{"compound": "amorphous GeSe2", "system": "one NH3 molecule, at one cell's bottleneck, centred 2.26 Å from the nearest atom of the undisturbed glass, closest contact H to Se 2.66 Å", "method": "PBE0-D3(BJ) on r²SCAN+rVV10 geometries", "remark": "not checked against measurements; a learned potential made the glass; one of the path's saddles is unconfirmed, so the barrier may be too low; a lower path may be missing", "activation energy of permeability (peak of the lowest-barrier path across the glass, gas-phase reference) [eV]": 0.23, "percolation barrier for diffusion through the glass, measured from the deepest site [eV]": 1.24}